DFT results

formula & system & method & remark & static sublimation energy (no vibrations) [kJ/mol] & sublimation enthalpy at 298 K [kJ/mol] \\
\hline
the sublimation WSF4(s) → WSF4(g) & chain structure, space group Pca21, 8 formula units per primitive cell & r2SCAN+rVV10//rev-vdW-DF2 & the same calculation in rev-vdW-DF2 missed its lab check on differences between like compounds & 83.2 & 78.5 \\